Computed values

| Compound | Case | Functional | Result |
|---|---|---|---|
| encounter complex for gas-phase conversion of RuCl2(CO)3 and AlH3 into RuHCl(CO)3 and AlH2Cl by ligand exchange | spin multiplicity 1 | ωB97X-D3(BJ) | entropy at 298 K and 1 bar relative to the separated reactants -141.2 J/(mol K); total Hirshfeld charge on the first reactant's atoms 0.33 e |
| an intermediate of the gas-phase ligand exchange CuCl + BH3 → CuH + BH2Cl | singlet, with both the old and the new bonds | ωB97X-D3(BJ) | entropy at 298 K and 1 bar relative to the separated reactants -123.2 J/(mol K); Cu-B distance (additional bond between the two reactants) 2.23 Å; Cu-B Mayer bond order (additional bond between the two reactants) 0.28; total Hirshfeld charge on the first reactant's atoms 0.31 e |
| complexed product pair [Si(CH3)3(OSiH2OSiH2OH)···CH3OH] from the reaction of Si(CH3)3(OCH3) with HOSiH2OSiH2OH in the gas phase | singlet; path: proton relay through the neighboring OH; second reactant: a molecular model of a pair of neighbouring silanols; surface modeled: silica | ωB97X-D3(BJ) | entropy at 298 K and 1 bar relative to the separated reactants -183.5 J/(mol K); total Hirshfeld charge on the first reactant's atoms 0.15 e |
| the reactant complex of the gas-phase insertion RhH(CO)4 + SiH2 → Rh(SiH3)(CO)4 | singlet | ωB97X-D3(BJ) | entropy at 298 K and 1 bar relative to the separated reactants -142.0 J/(mol K); C-Si distance (additional bond between the two reactants) 2.55 Å; C-Si Mayer bond order (additional bond between the two reactants) 0.29; total Hirshfeld charge on the first reactant's atoms 0.31 e |
| intermediate in the addition reaction MoOCl4 + BH3 → MoH(BH2O)Cl4 in the gas phase | total spin 0, having both the existing and the new bonds | ωB97X-D3(BJ) | entropy at 298 K and 1 bar relative to the separated reactants -152.2 J/(mol K); Mo-B distance (additional bond between the two reactants) 2.42 Å; Mo-B Mayer bond order (additional bond between the two reactants) 0.28; total Hirshfeld charge on the first reactant's atoms 0.14 e |
| the reactant complex of the gas-phase ligand exchange Cu(dmap)2 + BH3 → CuH(dmap) + BH2OCH(CH2N(CH3)2)(CH3) | doublet; dmap: 1-dimethylamino-2-propoxide | ωB97X-D3(BJ) | entropy at 298 K and 1 bar relative to the separated reactants -162.2 J/(mol K); total Hirshfeld charge on the first reactant's atoms 0.42 e; net spin population on the first reactant's atoms 1.00 |
| product complex of the gas-phase reaction RuCp2 + Si(OH)(NH2)3 → Ru(OSi(NH2)3)Cp + CpH | singlet; second reactant: a molecular model of a silanol on nitride; surface modeled: silicon nitride | ωB97X-D3(BJ) | entropy at 298 K and 1 bar relative to the separated reactants -181.7 J/(mol K); Ru-N distance (additional bond between the two reactants) 2.15 Å; Ru-N Mayer bond order (additional bond between the two reactants) 0.48; total Hirshfeld charge on the first reactant's atoms 0.20 e |
| intermediate of the gas-phase ligand exchange Ir(C2H4)2Cp + AlCl3 → Ir(C2H4)2Cl + AlCpCl2 | total spin 0, having both the existing and the new bonds | ωB97X-D3(BJ) | entropy at 298 K and 1 bar relative to the separated reactants -179.8 J/(mol K); total Hirshfeld charge on the first reactant's atoms 0.18 e |